Simulation summary

ZnAlAsSe (P3m1), temperature: 300, grain: 20 | Boltzmann equation in PET-MAD, on a structure that the potential relaxed and DFT didn't | relative coherence contribution to the lattice thermal conductivity at 300 K (BTE, machine-learned potential): 0.23 % | relative contribution of four-phonon processes to the scattering of heat-carrying modes at 300 K, from the Boltzmann transport equation with a machine-learned potential: 10.9 % | phonon mean free path at which the normalized cumulative κ$_{L}$ reaches 0.5 (BTE with an MLFF, T = 300 K): 128.5 nm | κ$_{lat}$ (a axis, 300 K, MLIP-BTE): 18.94 W/(m·K) | MLIP-based phonon thermal conductivity in the b direction at 300 K from Boltzmann transport theory: 18.94 W/(m·K) | lattice thermal conductivity along [001] at 300 K obtained by solving the BTE with MLIP force constants: 15.64 W/(m·K)
Be$_{2}$GeO$_{4}$ (R-3), temperature: 300 | Boltzmann equation in PET-MAD, on a structure that the potential relaxed and DFT didn't | relative coherence contribution to the lattice thermal conductivity at 300 K (BTE, machine-learned potential): 1.76 % | relative contribution of four-phonon processes to the scattering of heat-carrying modes at 300 K, from the Boltzmann transport equation with a machine-learned potential: 2.4 % | phonon mean free path at which the normalized cumulative κ$_{L}$ reaches 0.5 (BTE with an MLFF, T = 300 K): 242.4 nm | κ$_{lat}$ (a axis, 300 K, MLIP-BTE): 26.03 W/(m·K) | MLIP-based phonon thermal conductivity in the b direction at 300 K from Boltzmann transport theory: 26.03 W/(m·K) | lattice thermal conductivity along [001] at 300 K obtained by solving the BTE with MLIP force constants: 39.94 W/(m·K)
Ca2Pb3O8 (C2/m), temperature: 300 | Boltzmann equation in PET-MAD, on a structure that the potential relaxed and DFT didn't | relative coherence contribution to the lattice thermal conductivity at 300 K (BTE, machine-learned potential): 4.33 % | relative contribution of four-phonon processes to the scattering of heat-carrying modes at 300 K, from the Boltzmann transport equation with a machine-learned potential: 4.4 % | phonon mean free path at which the normalized cumulative κ$_{L}$ reaches 0.5 (BTE with an MLFF, T = 300 K): 63.1 nm | κ$_{lat}$ (a axis, 300 K, MLIP-BTE): 4.78 W/(m·K) | MLIP-based phonon thermal conductivity in the b direction at 300 K from Boltzmann transport theory: 6.91 W/(m·K) | lattice thermal conductivity along [001] at 300 K obtained by solving the BTE with MLIP force constants: 6.36 W/(m·K)
Cu$_{3}$TaTe$_{3}$Se (R3m), temperature: 300 | Boltzmann equation in PET-MAD, on a structure that the potential relaxed and DFT didn't | relative coherence contribution to the lattice thermal conductivity at 300 K (BTE, machine-learned potential): 1.12 % | relative contribution of four-phonon processes to the scattering of heat-carrying modes at 300 K, from the Boltzmann transport equation with a machine-learned potential: 10.7 % | phonon mean free path at which the normalized cumulative κ$_{L}$ reaches 0.5 (BTE with an MLFF, T = 300 K): 121.7 nm | κ$_{lat}$ (a axis, 300 K, MLIP-BTE): 5.12 W/(m·K) | MLIP-based phonon thermal conductivity in the b direction at 300 K from Boltzmann transport theory: 5.12 W/(m·K) | lattice thermal conductivity along [001] at 300 K obtained by solving the BTE with MLIP force constants: 5.40 W/(m·K)
CuPdO$_{2}$ (P4$_{2}$/mmc), temperature: 300 | Boltzmann equation in PET-MAD, on a structure that the potential relaxed and DFT didn't | relative coherence contribution to the lattice thermal conductivity at 300 K (BTE, machine-learned potential): 1.41 % | relative contribution of four-phonon processes to the scattering of heat-carrying modes at 300 K, from the Boltzmann transport equation with a machine-learned potential: 10.5 % | phonon mean free path at which the normalized cumulative κ$_{L}$ reaches 0.5 (BTE with an MLFF, T = 300 K): 101.6 nm | κ$_{lat}$ (a axis, 300 K, MLIP-BTE): 29.18 W/(m·K) | MLIP-based phonon thermal conductivity in the b direction at 300 K from Boltzmann transport theory: 29.18 W/(m·K) | lattice thermal conductivity along [001] at 300 K obtained by solving the BTE with MLIP force constants: 33.15 W/(m·K)
CaAgP (P-62m), temperature: 300 | Boltzmann equation in PET-MAD, on a structure that the potential relaxed and DFT didn't | relative coherence contribution to the lattice thermal conductivity at 300 K (BTE, machine-learned potential): 9.53 % | relative contribution of four-phonon processes to the scattering of heat-carrying modes at 300 K, from the Boltzmann transport equation with a machine-learned potential: 11.6 % | phonon mean free path at which the normalized cumulative κ$_{L}$ reaches 0.5 (BTE with an MLFF, T = 300 K): 27.6 nm | κ$_{lat}$ (a axis, 300 K, MLIP-BTE): 2.25 W/(m·K) | MLIP-based phonon thermal conductivity in the b direction at 300 K from Boltzmann transport theory: 2.25 W/(m·K) | lattice thermal conductivity along [001] at 300 K obtained by solving the BTE with MLIP force constants: 2.60 W/(m·K)
BeGa$_{2}$Se$_{4}$ (I-4), temperature: 300 | Boltzmann equation in PET-MAD, on a structure that the potential relaxed and DFT didn't | relative coherence contribution to the lattice thermal conductivity at 300 K (BTE, machine-learned potential): 0.42 % | relative contribution of four-phonon processes to the scattering of heat-carrying modes at 300 K, from the Boltzmann transport equation with a machine-learned potential: 4.4 % | phonon mean free path at which the normalized cumulative κ$_{L}$ reaches 0.5 (BTE with an MLFF, T = 300 K): 109.4 nm | κ$_{lat}$ (a axis, 300 K, MLIP-BTE): 10.81 W/(m·K) | MLIP-based phonon thermal conductivity in the b direction at 300 K from Boltzmann transport theory: 10.81 W/(m·K) | lattice thermal conductivity along [001] at 300 K obtained by solving the BTE with MLIP force constants: 12.41 W/(m·K)
ordered Cs$_{0.25}$K$_{0.75}$AlO$_{2}$ (Pca2$_{1}$), temperature: 300 | Boltzmann equation in PET-MAD, on a structure that the potential relaxed and DFT didn't | relative coherence contribution to the lattice thermal conductivity at 300 K (BTE, machine-learned potential): 51.51 % | relative contribution of four-phonon processes to the scattering of heat-carrying modes at 300 K, from the Boltzmann transport equation with a machine-learned potential: 8.7 % | phonon mean free path at which the normalized cumulative κ$_{L}$ reaches 0.5 (BTE with an MLFF, T = 300 K): 2.0 nm | κ$_{lat}$ (a axis, 300 K, MLIP-BTE): 2.03 W/(m·K) | MLIP-based phonon thermal conductivity in the b direction at 300 K from Boltzmann transport theory: 1.77 W/(m·K) | lattice thermal conductivity along [001] at 300 K obtained by solving the BTE with MLIP force constants: 1.98 W/(m·K)
Mg$_{3}$BiSb$_{5}$ (I2$_{1}$2$_{1}$2$_{1}$), temperature: 300 | Boltzmann equation in PET-MAD, on a structure that the potential relaxed and DFT didn't | relative coherence contribution to the lattice thermal conductivity at 300 K (BTE, machine-learned potential): 3.33 % | relative contribution of four-phonon processes to the scattering of heat-carrying modes at 300 K, from the Boltzmann transport equation with a machine-learned potential: 9.8 % | phonon mean free path at which the normalized cumulative κ$_{L}$ reaches 0.5 (BTE with an MLFF, T = 300 K): 62.4 nm | κ$_{lat}$ (a axis, 300 K, MLIP-BTE): 2.07 W/(m·K) | MLIP-based phonon thermal conductivity in the b direction at 300 K from Boltzmann transport theory: 2.15 W/(m·K) | lattice thermal conductivity along [001] at 300 K obtained by solving the BTE with MLIP force constants: 2.27 W/(m·K)
Y2ThO5 (I-4m2), temperature: 300 | Boltzmann equation in PET-MAD, on a structure that the potential relaxed and DFT didn't | relative coherence contribution to the lattice thermal conductivity at 300 K (BTE, machine-learned potential): 10.95 % | relative contribution of four-phonon processes to the scattering of heat-carrying modes at 300 K, from the Boltzmann transport equation with a machine-learned potential: 6.3 % | phonon mean free path at which the normalized cumulative κ$_{L}$ reaches 0.5 (BTE with an MLFF, T = 300 K): 22.0 nm | κ$_{lat}$ (a axis, 300 K, MLIP-BTE): 4.52 W/(m·K) | MLIP-based phonon thermal conductivity in the b direction at 300 K from Boltzmann transport theory: 4.52 W/(m·K) | lattice thermal conductivity along [001] at 300 K obtained by solving the BTE with MLIP force constants: 2.05 W/(m·K)
magnesium tetraphosphide (P2$_{1}$/c), temperature: 300 | Boltzmann equation in PET-MAD, on a structure that the potential relaxed and DFT didn't | relative coherence contribution to the lattice thermal conductivity at 300 K (BTE, machine-learned potential): 2.30 % | relative contribution of four-phonon processes to the scattering of heat-carrying modes at 300 K, from the Boltzmann transport equation with a machine-learned potential: 6.4 % | phonon mean free path at which the normalized cumulative κ$_{L}$ reaches 0.5 (BTE with an MLFF, T = 300 K): 40.4 nm | κ$_{lat}$ (a axis, 300 K, MLIP-BTE): 6.85 W/(m·K) | MLIP-based phonon thermal conductivity in the b direction at 300 K from Boltzmann transport theory: 7.86 W/(m·K) | lattice thermal conductivity along [001] at 300 K obtained by solving the BTE with MLIP force constants: 8.55 W/(m·K)
MgSc$_{2}$O$_{4}$ (Fd-3m), temperature: 300 | Boltzmann equation in PET-MAD, on a structure that the potential relaxed and DFT didn't | relative coherence contribution to the lattice thermal conductivity at 300 K (BTE, machine-learned potential): 3.24 % | relative contribution of four-phonon processes to the scattering of heat-carrying modes at 300 K, from the Boltzmann transport equation with a machine-learned potential: 3.0 % | phonon mean free path at which the normalized cumulative κ$_{L}$ reaches 0.5 (BTE with an MLFF, T = 300 K): 101.9 nm | κ$_{lat}$ (a axis, 300 K, MLIP-BTE): 23.09 W/(m·K) | MLIP-based phonon thermal conductivity in the b direction at 300 K from Boltzmann transport theory: 23.09 W/(m·K) | lattice thermal conductivity along [001] at 300 K obtained by solving the BTE with MLIP force constants: 23.09 W/(m·K)
La3Ga5HfO14 (P321), temperature: 300 | Boltzmann equation in PET-MAD, on a structure that the potential relaxed and DFT didn't | relative coherence contribution to the lattice thermal conductivity at 300 K (BTE, machine-learned potential): 34.94 % | relative contribution of four-phonon processes to the scattering of heat-carrying modes at 300 K, from the Boltzmann transport equation with a machine-learned potential: 12.2 % | phonon mean free path at which the normalized cumulative κ$_{L}$ reaches 0.5 (BTE with an MLFF, T = 300 K): 7.3 nm | κ$_{lat}$ (a axis, 300 K, MLIP-BTE): 1.24 W/(m·K) | MLIP-based phonon thermal conductivity in the b direction at 300 K from Boltzmann transport theory: 1.24 W/(m·K) | lattice thermal conductivity along [001] at 300 K obtained by solving the BTE with MLIP force constants: 1.65 W/(m·K)
BaSeS (Ima2), temperature: 300 | Boltzmann equation in PET-MAD, on a structure that the potential relaxed and DFT didn't | relative coherence contribution to the lattice thermal conductivity at 300 K (BTE, machine-learned potential): 4.15 % | relative contribution of four-phonon processes to the scattering of heat-carrying modes at 300 K, from the Boltzmann transport equation with a machine-learned potential: 8.9 % | phonon mean free path at which the normalized cumulative κ$_{L}$ reaches 0.5 (BTE with an MLFF, T = 300 K): 23.8 nm | κ$_{lat}$ (a axis, 300 K, MLIP-BTE): 2.29 W/(m·K) | MLIP-based phonon thermal conductivity in the b direction at 300 K from Boltzmann transport theory: 2.40 W/(m·K) | lattice thermal conductivity along [001] at 300 K obtained by solving the BTE with MLIP force constants: 2.51 W/(m·K)
CuTiON (R3m), temperature: 300 | Boltzmann equation in PET-MAD, on a structure that the potential relaxed and DFT didn't | relative coherence contribution to the lattice thermal conductivity at 300 K (BTE, machine-learned potential): 2.82 % | relative contribution of four-phonon processes to the scattering of heat-carrying modes at 300 K, from the Boltzmann transport equation with a machine-learned potential: 21.7 % | phonon mean free path at which the normalized cumulative κ$_{L}$ reaches 0.5 (BTE with an MLFF, T = 300 K): 17.0 nm | κ$_{lat}$ (a axis, 300 K, MLIP-BTE): 6.24 W/(m·K) | MLIP-based phonon thermal conductivity in the b direction at 300 K from Boltzmann transport theory: 6.24 W/(m·K) | lattice thermal conductivity along [001] at 300 K obtained by solving the BTE with MLIP force constants: 11.03 W/(m·K)
RaMg$_{2}$P$_{2}$ (P-3m1), temperature: 300 | Boltzmann equation in PET-MAD, on a structure that the potential relaxed and DFT didn't | relative coherence contribution to the lattice thermal conductivity at 300 K (BTE, machine-learned potential): 1.82 % | relative contribution of four-phonon processes to the scattering of heat-carrying modes at 300 K, from the Boltzmann transport equation with a machine-learned potential: 12.1 % | phonon mean free path at which the normalized cumulative κ$_{L}$ reaches 0.5 (BTE with an MLFF, T = 300 K): 12.0 nm | κ$_{lat}$ (a axis, 300 K, MLIP-BTE): 5.07 W/(m·K) | MLIP-based phonon thermal conductivity in the b direction at 300 K from Boltzmann transport theory: 5.07 W/(m·K) | lattice thermal conductivity along [001] at 300 K obtained by solving the BTE with MLIP force constants: 2.47 W/(m·K)
ordered IrSb$_{1.5}$As$_{1.5}$ (R-3), temperature: 300, grain: 50 | Boltzmann equation in PET-MAD, on a structure that the potential relaxed and DFT didn't | relative coherence contribution to the lattice thermal conductivity at 300 K (BTE, machine-learned potential): 1.39 % | relative contribution of four-phonon processes to the scattering of heat-carrying modes at 300 K, from the Boltzmann transport equation with a machine-learned potential: 3.0 % | phonon mean free path at which the normalized cumulative κ$_{L}$ reaches 0.5 (BTE with an MLFF, T = 300 K): 194.8 nm | κ$_{lat}$ (a axis, 300 K, MLIP-BTE): 13.23 W/(m·K) | MLIP-based phonon thermal conductivity in the b direction at 300 K from Boltzmann transport theory: 13.23 W/(m·K) | lattice thermal conductivity along [001] at 300 K obtained by solving the BTE with MLIP force constants: 14.43 W/(m·K)
CsGe (C2/c), temperature: 300 | Boltzmann equation in PET-MAD, on a structure that the potential relaxed and DFT didn't | relative coherence contribution to the lattice thermal conductivity at 300 K (BTE, machine-learned potential): 42.34 % | relative contribution of four-phonon processes to the scattering of heat-carrying modes at 300 K, from the Boltzmann transport equation with a machine-learned potential: 18.5 % | phonon mean free path at which the normalized cumulative κ$_{L}$ reaches 0.5 (BTE with an MLFF, T = 300 K): 5.3 nm | κ$_{lat}$ (a axis, 300 K, MLIP-BTE): 0.24 W/(m·K) | MLIP-based phonon thermal conductivity in the b direction at 300 K from Boltzmann transport theory: 0.22 W/(m·K) | lattice thermal conductivity along [001] at 300 K obtained by solving the BTE with MLIP force constants: 0.23 W/(m·K)
Mn$_{4}$Si$_{7}$ (P-4c2), temperature: 300 | Boltzmann equation in PET-MAD, on a structure that the potential relaxed and DFT didn't | relative coherence contribution to the lattice thermal conductivity at 300 K (BTE, machine-learned potential): 42.78 % | relative contribution of four-phonon processes to the scattering of heat-carrying modes at 300 K, from the Boltzmann transport equation with a machine-learned potential: 5.0 % | phonon mean free path at which the normalized cumulative κ$_{L}$ reaches 0.5 (BTE with an MLFF, T = 300 K): 3.2 nm | κ$_{lat}$ (a axis, 300 K, MLIP-BTE): 2.61 W/(m·K) | MLIP-based phonon thermal conductivity in the b direction at 300 K from Boltzmann transport theory: 2.61 W/(m·K) | lattice thermal conductivity along [001] at 300 K obtained by solving the BTE with MLIP force constants: 1.75 W/(m·K) [expt.: MnSi1.75 (alloy): thermal conductivity 3.25 W/(m K) (single crystal, along a, lattice part, Wiedemann-Franz carrier part subtracted), thermal conductivity 2.53 W/(m K) (single crystal, along c, lattice part, Wiedemann-Franz carrier part subtracted)]
Cs$_{3}$BiTe$_{3}$ (P2$_{1}$3), temperature: 300 | Boltzmann equation in PET-MAD, on a structure that the potential relaxed and DFT didn't | relative coherence contribution to the lattice thermal conductivity at 300 K (BTE, machine-learned potential): 48.06 % | relative contribution of four-phonon processes to the scattering of heat-carrying modes at 300 K, from the Boltzmann transport equation with a machine-learned potential: 11.0 % | phonon mean free path at which the normalized cumulative κ$_{L}$ reaches 0.5 (BTE with an MLFF, T = 300 K): 7.9 nm | κ$_{lat}$ (a axis, 300 K, MLIP-BTE): 0.15 W/(m·K) | MLIP-based phonon thermal conductivity in the b direction at 300 K from Boltzmann transport theory: 0.15 W/(m·K) | lattice thermal conductivity along [001] at 300 K obtained by solving the BTE with MLIP force constants: 0.15 W/(m·K)
ordered Sr$_{0.25}$Ca$_{0.75}$S (Pm-3m), temperature: 300 | Boltzmann equation in PET-MAD, on a structure that the potential relaxed and DFT didn't | relative coherence contribution to the lattice thermal conductivity at 300 K (BTE, machine-learned potential): 2.05 % | relative contribution of four-phonon processes to the scattering of heat-carrying modes at 300 K, from the Boltzmann transport equation with a machine-learned potential: 12.3 % | phonon mean free path at which the normalized cumulative κ$_{L}$ reaches 0.5 (BTE with an MLFF, T = 300 K): 29.0 nm | κ$_{lat}$ (a axis, 300 K, MLIP-BTE): 11.15 W/(m·K) | MLIP-based phonon thermal conductivity in the b direction at 300 K from Boltzmann transport theory: 11.15 W/(m·K) | lattice thermal conductivity along [001] at 300 K obtained by solving the BTE with MLIP force constants: 11.15 W/(m·K)
KZr$_{2}$Ni$_{2}$Bi$_{2}$Sb (P3m1), temperature: 300 | Boltzmann equation in PET-MAD, on a structure that the potential relaxed and DFT didn't | relative coherence contribution to the lattice thermal conductivity at 300 K (BTE, machine-learned potential): 2.00 % | relative contribution of four-phonon processes to the scattering of heat-carrying modes at 300 K, from the Boltzmann transport equation with a machine-learned potential: 6.0 % | phonon mean free path at which the normalized cumulative κ$_{L}$ reaches 0.5 (BTE with an MLFF, T = 300 K): 25.7 nm | κ$_{lat}$ (a axis, 300 K, MLIP-BTE): 3.66 W/(m·K) | MLIP-based phonon thermal conductivity in the b direction at 300 K from Boltzmann transport theory: 3.66 W/(m·K) | lattice thermal conductivity along [001] at 300 K obtained by solving the BTE with MLIP force constants: 0.74 W/(m·K)
ZnGa2GeAs4 (I-42m), temperature: 300 | Boltzmann equation in PET-MAD, on a structure that the potential relaxed and DFT didn't | relative coherence contribution to the lattice thermal conductivity at 300 K (BTE, machine-learned potential): 0.97 % | relative contribution of four-phonon processes to the scattering of heat-carrying modes at 300 K, from the Boltzmann transport equation with a machine-learned potential: 9.2 % | phonon mean free path at which the normalized cumulative κ$_{L}$ reaches 0.5 (BTE with an MLFF, T = 300 K): 191.1 nm | κ$_{lat}$ (a axis, 300 K, MLIP-BTE): 25.68 W/(m·K) | MLIP-based phonon thermal conductivity in the b direction at 300 K from Boltzmann transport theory: 25.68 W/(m·K) | lattice thermal conductivity along [001] at 300 K obtained by solving the BTE with MLIP force constants: 25.60 W/(m·K)
BeCl2 (Pmc21), temperature: 300 | Boltzmann equation in PET-MAD, on a structure that the potential relaxed and DFT didn't | relative coherence contribution to the lattice thermal conductivity at 300 K (BTE, machine-learned potential): 1.00 % | relative contribution of four-phonon processes to the scattering of heat-carrying modes at 300 K, from the Boltzmann transport equation with a machine-learned potential: 9.0 % | phonon mean free path at which the normalized cumulative κ$_{L}$ reaches 0.5 (BTE with an MLFF, T = 300 K): 19.3 nm | κ$_{lat}$ (a axis, 300 K, MLIP-BTE): 20.00 W/(m·K) | MLIP-based phonon thermal conductivity in the b direction at 300 K from Boltzmann transport theory: 0.54 W/(m·K) | lattice thermal conductivity along [001] at 300 K obtained by solving the BTE with MLIP force constants: 7.64 W/(m·K)
LuY$_{3}$Al$_{2}$O$_{9}$ (P2$_{1}$/c), temperature: 300 | Boltzmann equation in PET-MAD, on a structure that the potential relaxed and DFT didn't | relative coherence contribution to the lattice thermal conductivity at 300 K (BTE, machine-learned potential): 28.68 % | relative contribution of four-phonon processes to the scattering of heat-carrying modes at 300 K, from the Boltzmann transport equation with a machine-learned potential: 4.8 % | phonon mean free path at which the normalized cumulative κ$_{L}$ reaches 0.5 (BTE with an MLFF, T = 300 K): 31.8 nm | κ$_{lat}$ (a axis, 300 K, MLIP-BTE): 2.71 W/(m·K) | MLIP-based phonon thermal conductivity in the b direction at 300 K from Boltzmann transport theory: 1.91 W/(m·K) | lattice thermal conductivity along [001] at 300 K obtained by solving the BTE with MLIP force constants: 2.07 W/(m·K)
La$_{3}$CI$_{6}$ (P-1), temperature: 300 | Boltzmann equation in PET-MAD, on a structure that the potential relaxed and DFT didn't | relative coherence contribution to the lattice thermal conductivity at 300 K (BTE, machine-learned potential): 19.33 % | relative contribution of four-phonon processes to the scattering of heat-carrying modes at 300 K, from the Boltzmann transport equation with a machine-learned potential: 14.0 % | phonon mean free path at which the normalized cumulative κ$_{L}$ reaches 0.5 (BTE with an MLFF, T = 300 K): 18.0 nm | κ$_{lat}$ (a axis, 300 K, MLIP-BTE): 0.34 W/(m·K) | MLIP-based phonon thermal conductivity in the b direction at 300 K from Boltzmann transport theory: 0.36 W/(m·K) | lattice thermal conductivity along [001] at 300 K obtained by solving the BTE with MLIP force constants: 0.33 W/(m·K)
CaPo (P63/mmc), temperature: 300 | Boltzmann equation in PET-MAD, on a structure that the potential relaxed and DFT didn't | relative coherence contribution to the lattice thermal conductivity at 300 K (BTE, machine-learned potential): 3.86 % | relative contribution of four-phonon processes to the scattering of heat-carrying modes at 300 K, from the Boltzmann transport equation with a machine-learned potential: 8.6 % | phonon mean free path at which the normalized cumulative κ$_{L}$ reaches 0.5 (BTE with an MLFF, T = 300 K): 45.6 nm | κ$_{lat}$ (a axis, 300 K, MLIP-BTE): 3.43 W/(m·K) | MLIP-based phonon thermal conductivity in the b direction at 300 K from Boltzmann transport theory: 3.43 W/(m·K) | lattice thermal conductivity along [001] at 300 K obtained by solving the BTE with MLIP force constants: 3.51 W/(m·K)
LiSiS (P-3m1), temperature: 300 | Boltzmann equation in PET-MAD, on a structure that the potential relaxed and DFT didn't | relative coherence contribution to the lattice thermal conductivity at 300 K (BTE, machine-learned potential): 1.28 % | relative contribution of four-phonon processes to the scattering of heat-carrying modes at 300 K, from the Boltzmann transport equation with a machine-learned potential: 24.2 % | phonon mean free path at which the normalized cumulative κ$_{L}$ reaches 0.5 (BTE with an MLFF, T = 300 K): 21.1 nm | κ$_{lat}$ (a axis, 300 K, MLIP-BTE): 15.72 W/(m·K) | MLIP-based phonon thermal conductivity in the b direction at 300 K from Boltzmann transport theory: 15.72 W/(m·K) | lattice thermal conductivity along [001] at 300 K obtained by solving the BTE with MLIP force constants: 4.64 W/(m·K)
Cs4Mg3F10 (Cmce), temperature: 300 | Boltzmann equation in PET-MAD, on a structure that the potential relaxed and DFT didn't | relative coherence contribution to the lattice thermal conductivity at 300 K (BTE, machine-learned potential): 34.72 % | relative contribution of four-phonon processes to the scattering of heat-carrying modes at 300 K, from the Boltzmann transport equation with a machine-learned potential: 11.4 % | phonon mean free path at which the normalized cumulative κ$_{L}$ reaches 0.5 (BTE with an MLFF, T = 300 K): 7.3 nm | κ$_{lat}$ (a axis, 300 K, MLIP-BTE): 1.00 W/(m·K) | MLIP-based phonon thermal conductivity in the b direction at 300 K from Boltzmann transport theory: 0.63 W/(m·K) | lattice thermal conductivity along [001] at 300 K obtained by solving the BTE with MLIP force constants: 1.21 W/(m·K)
LiBaSr$_{4}$SbTe$_{4}$ (P4/nmm), temperature: 300 | Boltzmann equation in PET-MAD, on a structure that the potential relaxed and DFT didn't | relative coherence contribution to the lattice thermal conductivity at 300 K (BTE, machine-learned potential): 5.21 % | relative contribution of four-phonon processes to the scattering of heat-carrying modes at 300 K, from the Boltzmann transport equation with a machine-learned potential: 13.8 % | phonon mean free path at which the normalized cumulative κ$_{L}$ reaches 0.5 (BTE with an MLFF, T = 300 K): 20.6 nm | κ$_{lat}$ (a axis, 300 K, MLIP-BTE): 5.03 W/(m·K) | MLIP-based phonon thermal conductivity in the b direction at 300 K from Boltzmann transport theory: 5.03 W/(m·K) | lattice thermal conductivity along [001] at 300 K obtained by solving the BTE with MLIP force constants: 2.73 W/(m·K)
V2O5 (C2/c), temperature: 300 | Boltzmann equation in PET-MAD, on a structure that the potential relaxed and DFT didn't | relative coherence contribution to the lattice thermal conductivity at 300 K (BTE, machine-learned potential): 10.92 % | relative contribution of four-phonon processes to the scattering of heat-carrying modes at 300 K, from the Boltzmann transport equation with a machine-learned potential: 5.2 % | phonon mean free path at which the normalized cumulative κ$_{L}$ reaches 0.5 (BTE with an MLFF, T = 300 K): 12.8 nm | κ$_{lat}$ (a axis, 300 K, MLIP-BTE): 8.07 W/(m·K) | MLIP-based phonon thermal conductivity in the b direction at 300 K from Boltzmann transport theory: 5.82 W/(m·K) | lattice thermal conductivity along [001] at 300 K obtained by solving the BTE with MLIP force constants: 4.76 W/(m·K) [expt.: V2O5 (Pmmn): thermal conductivity 4.4 W/(m K) (298 K)]
KYMg4Se4S2 (P-3m1), temperature: 300 | Boltzmann equation in PET-MAD, on a structure that the potential relaxed and DFT didn't | relative coherence contribution to the lattice thermal conductivity at 300 K (BTE, machine-learned potential): 2.00 % | relative contribution of four-phonon processes to the scattering of heat-carrying modes at 300 K, from the Boltzmann transport equation with a machine-learned potential: 12.0 % | phonon mean free path at which the normalized cumulative κ$_{L}$ reaches 0.5 (BTE with an MLFF, T = 300 K): 31.0 nm | κ$_{lat}$ (a axis, 300 K, MLIP-BTE): 9.55 W/(m·K) | MLIP-based phonon thermal conductivity in the b direction at 300 K from Boltzmann transport theory: 9.55 W/(m·K) | lattice thermal conductivity along [001] at 300 K obtained by solving the BTE with MLIP force constants: 2.01 W/(m·K)